{"formula": "elemental silicon (Si)", "case": "substitutional chlorine dopant (Cl_Si), charge +2, spin 1/2, about C2v symmetry, nucleus: Si with 3 Si at 2.33 to 2.35 Å and 1 Cl at 2.47 Å, 4.42 Å from the atom with the most spin, mean of 2 alike", "xc": "r²SCAN on HSE06 geometries", "remark": "the isotropic part lacks core polarization", "Si-29 contact hyperfine constant [MHz]": -24.1, "anisotropic ²⁹Si hyperfine constant b (A∥ = a + 2b) [MHz]": -9.13}